- SnRuMn (Pnma, orthorhombic): DFT-r2SCAN lead of parallel spins over the best other order -53 meV per magnetic atom
- LiSi3B (Pnma): DFT-r2SCAN net moment 0.0 μB per atom
- ordered Mg₀.₅Zn₀.₅S (P4̄m2, tetragonal), bands: hse06, direction: fastest, kelvin: 300, field: 100, length: 50: ensemble Monte Carlo (on r²SCAN's valleys corrected by HSE06) mean velocity of electrons over their first 50 nm at 100 kV/cm 1.40 10⁷ cm/s, electron mobility along the field by Monte Carlo 280 cm²/(V s)
- SnAu₂Tb₂ (P4/mbm, tetragonal): DFT-r2SCAN (remark: 4f moments left out) net moment 0.0 μB per atom